1,3-dimethylimidazol-2-ylidene adsorbed on bare θ-TaN(0001), ending in Ta (not dissociated, surface concentration 1.12E14 cm-2) was studied in r2SCAN+rVV10 (remark: the surface is metastable, as it has a lower form), where its net Bader charge on the adsorbate equals -1.71 e and its work function change on adsorption equals -1.68 eV.
Within PBEsol + Boltzmann transport, (110)-oriented PtAl2 (calcium fluoride structure) with adsorbed chlorine at one atom per surface cell (periodic surface cell of 148 Å²) (remark: the same calculation in r2SCAN missed its lab check on pure metals) is found to have a diffuseness 1 - p of electron scattering (share of drift momentum lost, 0 if specular) of 0.450, an added resistivity times thickness per surface of a thick film (averaged over current directions) of 6.53 μΩ cm nm, an added resistivity times thickness per surface of a thick film (current along [1-10]) of 5.52 μΩ cm nm, an added resistivity times thickness per surface of a thick film (current along [001]) of 7.54 μΩ cm nm, a diffuse-scattering cross-section per defect of 13.7 Å² and a rise in resistivity times thickness over the clean surface's, scaled to one defect per nm² of 1.98 μΩ cm nm.
Within PBEsol ΔSCF on HSE06 geometries, an O atom (bonded to 1 Ga at 1.88 Å, 1 Zn at 1.91 Å, 1 Cu at 2.09 Å and 1 In at 2.27 Å; bonded to the added Cu; 3.4 Å into the amorphous InGaZnO4 from the interface) at Cu on Ga's site with added H (charge 0; spin moment 1 μB; 1.6 Å into the amorphous InGaZnO4 from the interface) in a stack of amorphous Al2O3 on amorphous InGaZnO4 (remark: atoms' shifts narrowly missed their lab check; one small model of the interface) is found to have an initial-state part of the O 1s shift (relative to the same atom without the defect) of -0.32 eV and a final-state (screening) part of the O 1s shift (relative to the same atom without the defect) of -0.21 eV.
LuPtGa (space group Pnma) (relaxed using the r2SCAN functional, b the shortest axis and c the longest) was studied in HSE06 + Boltzmann transport with a constant mean free path (remark: the same calculation in r2SCAN missed its lab check; a component's sign depends on the scattering that is assumed; so anisotropic that a polycrystal's value can lie far from the mean), where its ordinary weak-field Hall coefficient at 295 K (negative if electron-like) (field along a) equals 3.07 ×10⁻¹⁰ m³/C, its ordinary weak-field Hall coefficient at 295 K (negative if electron-like) (field along b) equals 0.097 ×10⁻¹⁰ m³/C, its ordinary weak-field Hall coefficient at 295 K (negative if electron-like) (field along c) equals -0.688 ×10⁻¹⁰ m³/C and its ordinary weak-field Hall coefficient at 295 K (negative if electron-like) (averaged over directions) equals 0.828 ×10⁻¹⁰ m³/C.